1. orthorhombic perovskite zinc metagermanate, point defect Fe_{Zn}, 1 in 8: HSE06 calculated maximum gap around the Fermi energy 1.551 eV, calculated energy separation between the highest filled and lowest empty states 1.429 eV, total magnetic moment per cell 4 μ_B, highest spin magnetic moment among all atomic sites 3.565 μ_B
2. MgAg2SiSSe3 (space group Cm): SCAN+rVV10 electron effective mass m* 0.18 mₑ
3. 2H-tin disulfide, neutral point defect H_{i}, 27-atom cell, S-rich: r2SCAN+D3(BJ) E_f 1.0 eV
4. ZrTiN (space group Pmmn): HSE06 D(E) averaged from about 0.4 eV below to about 0.4 eV above EF 0.508 states/eV per atom, GH 98.46 GPa, Young's modulus (Voigt–Reuss–Hill average) 246.8 GPa, isotropic Poisson ratio (VRH) 0.253
5. Hf3Rh2Co (space group P4/mmm): r2SCAN (remark: doubtful: it includes the strain energy of another functional's geometry) formation energy from the elements -0.7 eV/atom
6. MgCu2SiTe4 (space group Pmn21): MACE-MPA-0 (machine-learned potential) volume per atom 29 Å³ per atom
7. Rb3CrO8 (space group I-42m), point defect Mn_{Cr}, 1 in 4: HSE06 unit-cell edge length a 7.027 Å, lattice constant c 7.959 Å, mean dopant–neighbour distance over the 8 closest atoms 1.985 Å, per-atom volume change ΔV/V0 0.690 %
8. Sc4MgCdS8 (space group F-43m): LDA formation energy from the elements -1.8 eV/atom
9. V2CrPd (space group Ama2): r2SCAN (remark: doubtful: the cells may be in different spin or electronic states, so their differences needn't come from the stated change) volume per atom 14 Å³ per atom
10. Ca2SCl2 (space group P-3m1): PBEsol+D3 electron effective mass m* 0.57 mₑ
11. (11-20) Sc4Ru2ZnGa surface (space group R-3m), 6.9 Å film: r2SCAN specific surface energy 1.6 J/m²
12. Ba2AuZn3 (space group Fmmm): HSE12s D(E) averaged from about 0.4 eV below to about 0.4 eV above EF 0.617 states/eV per atom
13. Co2Pt2Ni3 (space group I4/mmm): PET-OMat-S (machine-learned potential) C44 104.6 GPa, isotropic Poisson ratio (VRH) 0.325, isotropic aggregate VP 4.943 km s⁻¹, transverse sound velocity vt of the polycrystalline aggregate 2.515 km s⁻¹, elastic Debye temperature θD 362.9 K
14. (100) AuAg2 surface (space group Immm), 7.1 Å film: HSE06 calculated E_gap 0.0 eV
15. (100) RbNaSe surface (space group P4/nmm), 9.6 Å film: PBEsol electron affinity χ 1.8 eV
16. Ti3Se2 (space group I4/mmm), point defect P_{Se}, 1 in 10: rVV10 D(E) averaged from about 0.4 eV below to about 0.4 eV above EF 0.748 states/eV per atom
17. (110) alpha-iron surface, 7.9 Å film: r2SCAN magnetic moment 2.8 Bohr magnetons per atom
18. KRbU2O6 (space group Fm-3m): SevenNet-l3i5 (machine-learned potential) GH 64.60 GPa, Young's modulus (Voigt–Reuss–Hill average) 164.2 GPa, maximum zone-centre phonon frequency ω_max of the modelled cell 667.8 1/cm, ΔE_mix vs. Pm-3m RbUO3 and Pm-3m KUO3 0.409 meV atom⁻¹, isotropic Poisson ratio (VRH) 0.271, isotropic aggregate VP 5.403 km s⁻¹
19. (11-20) SrAuBi surface (space group P-6m2), 11.9 Å film: PBEsol specific surface energy 0.6 J/m²
20. Y3Ru2Ni (space group P4/mmm): PET-OMat-S (machine-learned potential) GH 39.00 GPa, Young's modulus (Voigt–Reuss–Hill average) 103.3 GPa, C11 180.3 GPa, C12 56.92 GPa, C13 63.48 GPa, C33 158.1 GPa
21. Ba3UAgS6 (space group R-3c), point defect Pa_{U}, 1 in 4: DSH (remark: doubtful: the k-points may have missed a band edge, or a crossing of bands) calculated maximum gap around the Fermi energy 3.490 eV, calculated energy separation between the highest filled and lowest empty states 3.490 eV
22. Hf4Ti2Al3C3 (space group C2/c), neutral point defect Va_{C} (site 1 of 2), 24-atom cell, from the pure elements: HSE06 (remark: doubtful: it includes the strain energy of another functional's geometry) E_f 3.4 eV
23. Mg3Hf2ZrN6 (space group C2/m): HSE06 calculated E_gap 2.2 eV
24. W3MoS2Te6 (space group Pmm2): rVV10 calculated maximum gap around the Fermi energy 0.312 eV, calculated energy separation between the highest filled and lowest empty states 0.312 eV